DFT results

1. Nb₂S₃ (space group C2/m, No. 12): DFT-LDA density of states within about 0.4 eV of the Fermi level 0.422 states/eV per atom